First-principles data

formula & method & remark & adsorption energy relative to the free atom (negative = bound) [eV] \\
\hline
one adsorbed W atom on an Cu(100) substrate & r²SCAN+rVV10 & this method missed its lab check on metal adatoms; functionals disagree on its spin & -3.526 \\